Computed values

tetragonal YScN2 [P4/mmm], +2% uniaxial strain along [110]
functional: SevenNet-0 (machine-learned potential)
lowest optical phonon at the zone centre (negative if imaginary): 115.0 cm⁻¹